{"formula": "ordered Ga0.2Al0.8P0.2As0.8", "sg": "R3m", "case": "biaxial ε_∥ = +1%, (0001) plane", "xc": "r²SCAN", "remark": "without LO-TO splitting", "highest Γ-point phonon frequency [cm^-1]": 438}
{"formula": "BaBC7", "sg": "Amm2", "xc": "PET-OMAD-S (machine-learned potential)", "Voigt–Reuss–Hill shear modulus [GPa]": 82.72, "VRH Young's modulus [GPa]": 203.7, "isotropic Poisson ratio (VRH)": 0.231, "polycrystalline longitudinal sound velocity [km s⁻¹]": 8.441, "aggregate shear-wave velocity V_S [km s⁻¹]": 4.989, "Θ_D (elastic) [K]": 701.8}
{"formula": "Ga6AlP3As4", "sg": "R3m", "case": "+3% uniaxial strain along [11-20], other dimensions held", "xc": "r²SCAN", "average electron effective mass [m0]": 0.19}
{"formula": "scandium gallium oxide (ScGaO3)", "sg": "R32", "case": "in the unit cell of InGaO3", "xc": "GGA-PBEsol", "mean distance to the closest neighbouring atom [Å]": 2.029, "Sc-site bond length averaged over the 6 nearest neighbours [Å]": 2.140}
{"formula": "lanthanum yttrium nickel oxide (LaYNi2O6)", "sg": "Pmc21", "xc": "r²SCAN", "maximum site-projected spin moment [Bohr magnetons]": 1.010}
{"formula": "beta-dichromium nitride", "sg": "P-31m", "xc": "PW91", "density of states N(E) averaged over approximately E_F ± 0.2 eV [states/eV per atom]": 0.997}
{"formula": "TaWS2Se2", "sg": "P3m1", "xc": "rev-vdW-DF2", "average volume per atom [Å³/atom]": 19.9}
{"formula": "fluorite-type magnesium fluoride", "case": "under 4 GPa", "xc": "GW (G₀W₀@LDA)", "calculated direct gap E_g,dir [eV]": 11.84, "lab value": "MgF2 (P42/mnm) at ambient pressure: band gap = 12.2 eV"}